DFT results

Compound	Case	Method	Remark	Result
HfO2(001) (monoclinic, clean surface)	Cl atom (bonded to Ta, and to Hf of the surface; Cl-Ta 2.40 Å, Cl-surface Hf 2.85 Å) of intact adsorbed TaCl5, adsorbate coverage of 0.95 per nm²	HSE06 ΔSCF on r2SCAN+rVV10 geometries	its lab check passed, but had no case like this; the surface is metastable, as it has a lower form; at best metastable, as a reacted form is lower	core-level Cl 2p3/2 binding energy (from the vacuum level of the adsorbate-free surface, calibrated to one measured line) 204.85 eV
HfO2/SiO2 doped with La on (001)-oriented Si	added Cl atom (bonded to 1 Si at 2.04 Å; 1.3 Å into the amorphous SiO2 from the Si/SiO2 interface at the channel's lower face) at a Si dangling bond (backed by two Si and one O) with added Cl (charge 0; 0.4 Å into the amorphous SiO2 from the Si/SiO2 interface at the channel's lower face) in a stack	r2SCAN ΔSCF on HSE06 geometries	atoms' shifts narrowly missed their lab check; one small model of the interface	core-level Cl 2p3/2 binding energy (from the valence band maximum of Si, calibrated to one measured line) 198.84 eV
bare Cu2O (111) substrate	Cl atom (in Cl4Si2; bonded to Si, and to Cu of the surface) of reacted Si2Cl6 (split into Cl4Si2 (on Cu and O) and 2 × Cl (on Cu)), adsorbate coverage of 0.81 per nm²	PBEsol ΔSCF on r2SCAN+rVV10 geometries	its lab check passed, but had no case like this; another termination may be more stable; the surface is metastable, as it has a lower form; other products may be lower	core-level Cl 2p3/2 binding energy (from the vacuum level of the adsorbate-free surface, calibrated to one measured line) 205.11 eV
pristine (001) facet of C54-type TiSi2	Cl atom (bonded to Ti of the surface; one of 2 alike) of reacted MoCl5 (split into Cl3Mo (on Si and Ti) and 2 × Cl (on Ti)), adsorbate coverage of 0.64 per nm²	PBEsol ΔSCF on r2SCAN+rVV10 geometries	its lab check passed, but had no case like this; the thin slab distorts; the surface is metastable, as it has a lower form; may be in another magnetic state; other products may be lower	core-level Cl 2p3/2 binding energy (from the Fermi level, calibrated to one measured line) 197.92 eV
bare Ge(100), with buckled dimers (p(2×2))	Cl atom (bonded to Si; Cl-Si 2.04 Å; one of 4 alike) of intact adsorbed Si2Cl6, coverage 0.78 per nm²	PBEsol ΔSCF on r2SCAN+rVV10 geometries	its lab check passed, but had no case like this; at best metastable, as a reacted form is lower	core-level Cl 2p3/2 binding energy (from the vacuum level of the adsorbate-free surface, calibrated to one measured line) 204.19 eV
uncovered (110) face of tantalum	Cl atom (bonded to Mo) of intact adsorbed MoCl5, adsorbate coverage of 0.81 per nm²	PBEsol ΔSCF on r2SCAN+rVV10 geometries	its lab check passed, but had no case like this; at best metastable, as a reacted form is lower; a charge-transfer final state, so the main line may lie higher	core-level Cl 2p3/2 binding energy (from the Fermi level, calibrated to one measured line) 197.49 eV
structurally distorted (100)-oriented cubic TaN with a bare surface	Cl atom (in Cl4MoO; bonded to Mo, and to Ta of the surface; one of 3 alike) of reacted MoOCl4 (split into Cl4Mo (on N and Ta) and O (on Ta)), adsorbate coverage of 0.65 per nm²	PBEsol ΔSCF on r2SCAN+rVV10 geometries	its lab check passed, but had no case like this; the thin slab distorts; the surface is metastable, as it has a lower form; the slab is probably too thin, so it may be 0.4 eV off; other products may be lower	core-level Cl 2p3/2 binding energy (from the Fermi level, calibrated to one measured line) 199.23 eV
hydroxylated wurtzite ZnO(10-10), with 3.0 terminal OH, 3.0 bridging OH and 3.0 H2O per nm² of surface	Cl atom (in ClMoO2; bonded to Mo) of reacted MoO2Cl2 (split into ClHMoO3 (with OH from the slab, with no bond to the surface) and Cl (on Zn)), adsorbate coverage of 0.75 per nm²	r2SCAN ΔSCF on r2SCAN+rVV10 geometries	its lab check passed, but had no case like this; other products may be lower	core-level Cl 2p3/2 binding energy (from the vacuum level of the adsorbate-free surface, calibrated to one measured line) 204.48 eV
GaN(10-10), with one F on each top Ga and one H on each top N	Cl atom (bonded to Ga of the surface; accepting an H bond from N) of reacted SiMe3Cl (split into C3H9FSi (with F from the slab, with no bond to the surface) and Cl (on Ga)), adsorbate coverage of 1.01 per nm²	HSE06 ΔSCF on r2SCAN+rVV10 geometries	its lab check passed, but had no case like this; other products may be lower	core-level Cl 2p3/2 binding energy (from the vacuum level of the adsorbate-free surface, calibrated to one measured line) 205.06 eV
Ru(0001) surface with a 1/4 ML p(2×2) oxygen adlayer in hcp hollow sites	Cl atom (bonded to Si, and to Ru of the surface) of intact adsorbed SiMeCl3, adsorbate coverage of 0.99 per nm²	PBEsol ΔSCF on r2SCAN+rVV10 geometries	its lab check passed, but had no case like this; at best metastable, as a reacted form is lower	core-level Cl 2p3/2 binding energy (from the Fermi level, calibrated to one measured line) 199.92 eV
uncovered (111) face of platinum	Cl atom (bonded to Hf) of intact adsorbed HfCl4, adsorbate coverage of 0.94 per nm²	PBEsol ΔSCF on r2SCAN+rVV10 geometries	its lab check passed, but had no case like this; a charge-transfer final state, so the main line may lie higher	core-level Cl 2p3/2 binding energy (from the Fermi level, calibrated to one measured line) 198.08 eV
Br-covered Si(100)-p(2×1) with all dimers doubly occupied (one Br per dimer Si)	Cl atom (in CH3AlCl; bonded to Al) of reacted AlMe2Cl (split into CH3AlBrCl (with Br from the slab, with no bond to the surface) and CH3 (on Si)), adsorbate coverage of 0.85 per nm²	HSE06 ΔSCF on r2SCAN+rVV10 geometries	its lab check passed, but had no case like this; other products may be lower	core-level Cl 2p3/2 binding energy (from the vacuum level of the adsorbate-free surface, calibrated to one measured line) 204.00 eV
bare (101) surface of anatase TiO2	Cl atom (in Cl3Si; bonded to Si, and to Ti of the surface; one of 2 alike) of reacted SiCl4 (split into Cl3Si (on O and Ti) and Cl (on Ti)), adsorbate coverage of 0.86 per nm²	r2SCAN ΔSCF on r2SCAN+rVV10 geometries	its lab check passed, but had no case like this; other products may be lower	core-level Cl 2p3/2 binding energy (from the vacuum level of the adsorbate-free surface, calibrated to one measured line) 205.62 eV
ZrO2(-111) (monoclinic, clean surface)	Cl atom (bonded to Mo; Cl-Mo 2.28 Å) of intact adsorbed MoOCl4, adsorbate coverage of 0.75 per nm²	r2SCAN ΔSCF on r2SCAN+rVV10 geometries	its lab check passed, but had no case like this; partly dissociated, with a bond stretched by over 18%	core-level Cl 2p3/2 binding energy (from the vacuum level of the adsorbate-free surface, calibrated to one measured line) 204.09 eV
diamond(111)-H, every outermost C atom singly capped by H	Cl atom (in Cl3Hf; bonded to Hf; one of 3 alike) of the adsorbed product of the step C-H* + HfCl4 → C-HfCl3* + HCl, adsorbate coverage of 1.14 per nm²	HSE06 ΔSCF on r2SCAN+rVV10 geometries	its lab check passed, but had no case like this; the product may have lower forms	core-level Cl 2p3/2 binding energy (from the vacuum level of the adsorbate-free surface, calibrated to one measured line) 203.82 eV
bare InP(110)	Cl atom (bonded to Mo; Cl-Mo 2.42 Å) of intact adsorbed MoO2Cl2, coverage 0.68 per nm²	HSE06 ΔSCF on r2SCAN+rVV10 geometries	its lab check passed, but had no case like this; less sure, as electrons probably drifted into a level that the hole pulls down	core-level Cl 2p3/2 binding energy (from the vacuum level of the adsorbate-free surface, calibrated to one measured line) 203.13 eV